First-principles data

| formula | space group | method | refractive index n for polarisation along θ = 42° from z, φ = −174° from x | refractive index n for polarisation along θ = 48° from z, φ = −6° from x | refractive index n for polarisation along θ = 84° from z, φ = 89° from x |
|---|---|---|---|---|---|
| Ba(AsF$_{6}$)$_{2}$ | P1 | r²SCAN | 1.423 | 1.429 | 1.436 |